Calculated properties

1. YbOs2Si2 (space group #139), substitutional germanium impurity at the silicon site, 1-in-10 replacement: r²SCAN+rVV10 (remark: doubtful: it includes the strain energy of another functional's geometry) substitution energy 0.65 eV